Computed values

Calculations on a (101)-oriented surface of Cr2Ni8O11 [P-1] with r2SCAN+U yield a surface energy of 1.8 J/m².